First-principles data

| Formula | Space group | System | Theory | Remark | Result |
|---|---|---|---|---|---|
| adsorbate-free W(110) | - | band of the in-plane vibration of H bonded to three W (mixed with the up-and-down vibration of H bonded to three W; the higher in wavenumber of 2 such; one mode per cell) at the reacting site after the step aniline → NHPh* + H* (aniline dissociates at a bond to H), 1.1 nm² per periodic cell | PBEsol | not checked against measurements; the product may have lower forms | IR band intensity per simulation cell (electric field along the surface normal) 0.0 km/mol |
| anatase TiO2 | - | magnesium on the titanium site adjacent to fluorine on the oxygen site, charge 0, spin 1/2, about C2v symmetry, nucleus: O with 2 Ti at 2.07 Å and 1 Mg at 2.17 Å, with the most spin | HSE06 | this charge is never the stable one | PAW-sphere p spin population of the atom 0.708 electrons |
| amorphous gallium-zinc oxide (5:1 Ga:Zn) | - | Ga atom (bonded to 5 O; 3.08 Å from the defect) at an O vacancy holding one H (charge +1; as H on metal; the missing O was bonded to 3 Ga; nearest metals Ga at 1.7 Å, Ga at 2.7 Å, Ga at 2.8 Å, Ga at 3.1 Å and Ga at 3.4 Å) | r2SCAN | not checked against measurements; a learned potential made the glass; without the cell's charged background, about 0.2 eV higher per unit of positive charge; with the core hole its sign may differ | Ga 1s binding energy shift in the initial-state approximation, relative to the Ga mean in the pristine film 0.02 eV; initial-state gallium 1s core-electron binding energy minus that of the same atom without the defect -0.20 eV |
| amorphous InGaZnO4 bearing 6.9 OH groups per square nanometer | - | C atom (bonded to N and 3 C; C-N 1.47 Å, C-C 1.53 Å) of intact adsorbed SiH2(NHtBu)2, θ = 0.43 nm⁻² | PBEsol ΔSCF on r2SCAN+rVV10 geometries | its lab check passed, but had no case like this; one small patch, and a learned potential made the glass; the surface is metastable, as it has a lower form; a bond of the surface opens | EB(C 1s) (adsorbate-free surface E_vac = 0, calibrated to one experimental line) 290.64 eV |
| 4H-SiC | P63mc | Nb on Si's site, 4H polytype, charge 0, spin 1/2, on the quasi-cubic site of Si, about C1 symmetry, nucleus: Si with 4 C at 1.86 to 1.91 Å, 3.02 Å from the atom with the most spin | DD-PBE0 on HSE06 geometries | not fully relaxed; the isotropic part lacks core polarization | isotropic HFCC of ²⁹Si -43.1 MHz; A_dip(²⁹Si) (A∥ = A_iso + 2A_dip) -1.28 MHz |
| clean TiN(100) slab | - | C atom (in CH3AlCl; bonded to 3 H and Al) of the adsorbed product of the step AlMe2Cl → AlMeCl* + Me*, θ = 0.86 nm⁻² | r2SCAN ΔSCF on r2SCAN+rVV10 geometries | not checked against measurements; the program warned about the relaxation's electronic state; the product may have lower forms | ΔBE(C 1s) vs. C bonded to 3 H and Al in AlMe2Cl(g) (adsorbate-free surface work function added) -2.95 eV; initial-state part of the C 1s shift (relative to C bonded to 3 H and Al in gaseous AlMe2Cl, after adding the adsorbate-free surface's work function) -0.62 eV; final-state (screening) part of the C 1s shift (relative to C bonded to 3 H and Al in gaseous AlMe2Cl, after adding the adsorbate-free surface's work function) -2.33 eV |
| CH3CH2OH/Mo(110) with 2.3 acac nm⁻² preadsorbed | - | 1.75 nm² cell, acac: acetylacetonate | optB88-vdW//rev-vdW-DF2 | the same calculation in rev-vdW-DF2 missed its lab check on clean surfaces; the layer has a lower arrangement that the search missed; the clean surface's cell may differ in width | change in adsorption energy relative to the clean surface (positive = weaker binding) 0.05 eV |
| amorphous indium-zinc oxide (1:5 In:Zn) | - | O atom (bonded to 1 In and 3 Zn; 3.14 Å from the defect) at an O vacancy holding two H (charge 0; as two H on metals; the missing O was bonded to 2 In and 2 Zn; nearest metals Zn at 2.1 Å, Zn at 2.1 Å, In at 2.2 Å, In at 2.8 Å and Zn at 3.2 Å) | r2SCAN | such values missed their lab check; a learned potential made the glass | ¹⁷O NMR quadrupolar coupling parameter C_Q -1.58 MHz; EFG tensor asymmetry 0.54 |
| added Ge atom in a-SiOCN (11% H) | - | lowest-energy site per supercell, averaged over supercells | DD-PBE0 on r2SCAN geometries | not checked against measurements; the glass is a bond-switching model | transition level ε(0/2+) measured from the VBM 2.81 eV |
| amorphous phase of In-Ga-Zn-O with 1:4:1 cation stoichiometry | - | Ga atom (bonded to 5 O; 3.70 Å from the defect) at interstitial H (charge -1; as H on metal; nearest metals Ga at 1.8 Å, In at 1.9 Å, Ga at 2.8 Å, Ga at 3.0 Å and Zn at 3.2 Å) | r2SCAN | such values missed their lab check; a learned potential made the glass; usually not the lowest form at this charge | ⁷¹Ga quadrupole coupling constant (C_Q) -6.5 MHz; EFG tensor asymmetry 0.41 |
| polar orthorhombic (Pca21) ZrO2 with Ca on 6.25% of the cation sites and Mo on 6.25% of the cation sites | - | stress-free, one quasi-random Zr28Ca2Mo2O64 cell, single domain, axis 1 the long one and 3 along the polarization as counted from fluorite | HSE06 | not checked against measurements | elastic tensor component C11 225 GPa; elastic tensor component C22 336 GPa; elastic tensor component C33 349 GPa; elastic tensor component C23 101 GPa; elastic tensor component C13 52 GPa; elastic tensor component C12 72 GPa |
| CaF2 | Fm-3m | interstitial F next to interstitial F, in its lowest form at each charge | HSEsol | not checked against measurements | relaxation volume of the defect with charge 0 15.1 Å3 |
| monoclinic HfO2 | P2_1/c | niobium on the hafnium site adjacent to fluorine on the oxygen site, charge +1, spin 1/2, on the O site with 3 Hf at a mean 2.08 Å, about C1 symmetry, nucleus: Hf with 7 O at 2.04 to 2.25 Å, 3.56 Å from the atom with the most spin | DD-PBE0 on HSE06 geometries | hardly checked against measurements for such a metal; the isotropic part lacks core polarization | isotropic component of the ¹⁷⁷Hf hyperfine tensor 8.44 MHz; ¹⁷⁷Hf anisotropic hyperfine parameter b (A∥ = a + 2b) 0.44 MHz |
| amorphous indium-zinc oxide (2:1 In:Zn) | - | In atom (bonded to 5 O; to 6 O without the defect; 2.48 Å from the defect) at an O vacancy (charge 0; the missing O was bonded to 3 In; nearest metals In at 1.7 Å, In at 2.3 Å, In at 2.5 Å, In at 3.0 Å and In at 3.2 Å) | r2SCAN | not checked against measurements; a learned potential made the glass; the structure isn't a minimum in HSE06; with the core hole its sign may differ | In 1s binding energy shift in the initial-state approximation, relative to the In mean in the pristine film 0.24 eV; initial-state indium 1s core-electron binding energy minus that of the same atom without the defect 0.36 eV |
| SrTiO3(001) (tetragonal phase, SrO termination, no adsorbates) | - | etch step SOCl2(g) → Cl (on 4 Sr) + SOCl (on 1 O and 3 Sr), with the surface's Ti-O, Sr-O, Sr-O and Sr-O parted (SOCl2 breaking its S-Cl bond), 1.21 nm² slab cell | HSE06-D3(BJ)//r2SCAN+rVV10 | not checked against measurements; a higher saddle may lie on the way; a lower path may exist; the path starts from an adduct; the saddle covers only a later part of the step; the saddle covers only part of the step; the saddle may be that of another motion | reverse activation energy 0.98 eV |
| decomposition of adsorbed SiBr3Cl to adsorbed SiBr2Cl and adsorbed Br on silicon-terminated HfSi(210) (indexed with b < c < a) | - | - | RPBE//rev-vdW-DF2 | the reactant is unbound in this method, so this means little | forward activation barrier from the adsorbed reactant 0.24 eV |
| breaking of the Si-N bond in a cluster model of SiCN, Si(OH)3-N(CH3)SiH3, on reaction with HF in the aqueous phase | - | explicit solvation by 3 further H2O, 1 mol dm⁻³ etchant, by an associative mechanism | ωB97M-V/SMD//B3LYP-D4 | this method missed its lab check; ωB97M-V's Si-N barriers are far below those from measured etch rates | Gibbs energy of activation at 25 °C taken as the largest increase from the reactants or any preceding minimum 36.5 kJ/mol; log10 of the Eyring rate constant per bond (s⁻¹) at 25 °C and 1 M etchant 6.4; log_10 of the second-order transition-state theory rate constant per bond in M⁻¹ s⁻¹ (25 °C, dilute limit) 6.4 |
| OH⁻-mediated Si–Ge bond scission in the SiGe model cluster SiF3-Ge(SiH3)3 in water | - | explicit solvation by 3 further H2O, 1 mol dm⁻³ etchant, by an associative mechanism | ωB97M-V/SMD//B3LYP-D4 | this method missed its lab check | electronic energy of the fourth intermediate relative to the separated reactants (with the bond broken and a new group on the center) -150.4 kJ/mol; H-transfer TS5 electronic energy relative to the reactant asymptote -137.9 kJ/mol; electronic energy of the product complex relative to the isolated reactants -230.4 kJ/mol |
| NbN | P-6m2 | migration of the fluorine interstitial, along the slowest direction, in the (001) plane | PBEsol + harmonic transition-state theory on rescaled r2SCAN geometries and vibrations | not checked against measurements | log₁₀ D (D in m²/s) at 100 °C -59.0; log₁₀ D (D in m²/s) at 400 °C -35.2; log₁₀ D (D in m²/s) at 800 °C -24.2; activation energy for diffusion from the Arrhenius slope at 400 °C 3.95 eV; log₁₀ of the diffusivity prefactor in m²/s at 400 °C -5.7 |
| amorphous In-Ga oxide (In:Ga = 1:5) | - | O atom (neighbours Ga at 1.84 Å (which has 4 O), Ga at 1.90 Å (5 O), In at 2.13 Å (5 O)), defect-free, quenched sample 5 | r2SCAN ΔSCF | not checked against measurements; a learned potential made the glass | O 1s XPS binding energy shift vs. the mean over O atoms in the defect-free film 0.16 eV |
| ordered Hf0.5Zr0.5O2 | Pc | titanium on the hafnium site adjacent to lanthanum on the zirconium site, ordered phase of the alloy, minimum-energy defect configuration at each q | DD-r2SCAN | the supercell may bias an open shell's anisotropy; not checked against measurements | lowest eigenvalue of the elastic dipole tensor in charge state -2, with the Fermi level at the VBM (positive for lattice expansion) 12.8 eV; intermediate principal double-force moment of the defect (elastic dipole, positive = expansive), charge -2, Fermi level at the top of the valence band 17.5 eV; P_max(q = -2, EF = E_VBM), largest eigenvalue of the elastic dipole tensor (positive = expansion) 26.8 eV |
| GaN (P63mc) with Bi on 1.39% of the N sites (6.1×10²⁰ cm⁻³) | - | periodic array of neutral dopants, at the undoped r2SCAN lattice, no spin-orbit coupling | r2SCAN | not checked against measurements | CB group velocity divided by that of the pristine host, corrected for supercell folding and taken at the level one electron per impurity atom would reach 0.99; unfolded conduction band (CB) weight at the Fermi level for an electron density equal to the dopant density 94 %; Bi character of the conduction band at the Fermi level corresponding to one electron per dopant 0.7 %; host CB weight on the substitution site before doping (at EF for one electron per dopant) 0.9 % |
| (0001) surface of β-Si3N4 bearing 6.0 NH2 and 6.0 NH per square nanometer | - | band of the wag of NH2 bonded to Ru and Si (one mode per cell) at the reacting site after the step Ru(dmbd)(CO)3 → Ru(dmbd)(CO)2* + CO (dmbd = 2,3-dimethylbutadiene), 1.5 nm² per periodic cell | rev-vdW-DF2 | not checked against measurements; the product may have lower forms | IR band intensity per simulation cell (electric field along the surface normal) 55 km/mol |
| gas-phase dissociation SiCpH2⁻ → SiCpH⁻ (rearranged) + H | - | - | ωB97M-V//ωB97X-D3(BJ) | not checked against measurements | ΔE of dissociation at 0 K 3.31 eV |
| ferroelectric LiNbO3 | - | cadmium on the niobium site | r2SCAN | - | Bader charge of the Cd atom in charge state +3 1.39 e; Bader charge of the Cd atom in charge state +2 1.40 e; Bader charge of the Cd atom in charge state +1 1.37 e; Bader charge of the Cd atom in charge state -3 1.37 e |
| α-cristobalite SiO2(101) surface with 4.9 single silanol groups per nm² | - | band of the Si-O stretch of OH bonded to Ga and Si (one mode per cell) at the reacting site after the step O-H* + GaMe3 → O-GaMe2* + CH4, 1.6 nm² per periodic cell | r2SCAN+rVV10 | not checked against measurements; the product may have lower forms | IR band intensity per simulation cell (electric field along the surface normal) 46 km/mol |
| adsorbate-free Pd(111) | - | F atom (bonded to 3 Pd of the surface; one of 2 alike) of reacted ClF3 (split into Cl (on Pd) and 3 × F (on Pd)), θ = 0.95 nm⁻² | RPBE ΔSCF on r2SCAN+rVV10 geometries | its lab check passed, but had no case like this; other products may be lower | F 1s core-level binding energy relative to EF (calibrated against one experimental peak) 681.94 eV |
| reaction Ir(EtCp)(chd)* → Ir(EtCp)* + chd* on Ir(111) precovered with 5.6 NH per nm² | - | 1.61 nm² cell, chd: 1,3-cyclohexadiene | r2SCAN+rVV10//rev-vdW-DF2 | the same calculation in rev-vdW-DF2 missed its lab check on clean surfaces' barriers; the surface itself rearranges; counts from the reactant's rearranged layer; the top may be too high, as its layer is in a higher form than the reactant's; the search may have missed a lower arrangement of the layer; the clean surface's value is doubtful; DFT didn't follow the whole path; it binds differently on the clean surface | ΔETS relative to the clean surface (gas-phase reference for both) 2.42 eV |
| am-Al2O3 with a surface F concentration of 7.2 at./nm² | - | C atom (bonded to 3 C and Pt) of intact adsorbed Pt(MeCp)Me3, θ = 0.90 nm⁻² | PBEsol ΔSCF on r2SCAN+rVV10 geometries | its lab check passed, but had no case like this; one small patch, and a learned potential made the glass; the surface is metastable, as it has a lower form | EB(C 1s) (adsorbate-free surface E_vac = 0, calibrated to one experimental line) 291.38 eV |
| rhombohedral Bi2Se3 | - | interstitial zinc | DD-RSH-CAM + a hydrogenic model with r2SCAN's band mass | a lower state may be missing; spin-orbit coupling matters here, and is left out; this method missed its lab check | transition level ε(+/2+) measured from the VBM 0.75 eV; transition level ε(+/2+) measured down from the CBM 0.00 eV; transition level ε(0/+) measured from the VBM 0.75 eV; transition level ε(0/+) measured down from the CBM 0.00 eV |
| the reaction HCOOH* → HCOO* + H* on Rh(111) precovered with 1.9 (EtCp) per nm² | - | 1.57 nm² cell | optB88-vdW//rev-vdW-DF2 | not checked against measurements | energy of reaction with all species adsorbed separately -0.73 eV |
| baddeleyite (ZrO2) | - | gallium on the zirconium site adjacent to gallium on the zirconium site, charge -1, spin 1/2, about C1 symmetry, nucleus: Zr with 7 O at 2.03 to 2.29 Å, 2.2 Å from the atom with the most spin | HSE06 | this charge is never the stable one; the isotropic part is numerically unsure by about 3 MHz; the isotropic part lacks core polarization | a_iso(⁹¹Zr) 2.51 MHz |